First-principles data

Crystal & Functional & Separation work [J m-2] & Minimum atom–atom distance between film and substrate [Å] & Interfacial dipole [eV] \\
\hline
cubic SrO(100) deposited on cubic ZnS(110) & r2SCAN+rVV10 & 0.746 & 1.97 & -2.34 \\
orthorhombic P(010) deposited on cubic GaAs(110) & r2SCAN+rVV10 & 0.273 & 3.43 & 0.0878 \\